- triclinic ordered AuTe0.25Se0.25S1.5 [P1], using the Ag4TeSeS6 cell parameters: DFT (r2SCAN) calculated Eg^dir 1.219 eV